First-principles data

Crystal  System  Method  Remark  Segregation energy from the ninth atomic layer to the third atomic layer (under a dimer row) (negative if favourable) [eV]  Segregation energy from the ninth atomic layer to the fourth atomic layer (under a dimer row) (negative if favourable) [eV]
clean strained-Ge (001) surface (2×1, −3.0% in-plane strain)  neutral Sn atom on Ge's site, 1.20 nm² surface cell  HSE06-D3(BJ)//r2SCAN+rVV10  r2SCAN+rVV10 missed its lab check; includes a rearrangement of the surface  -0.10  0.10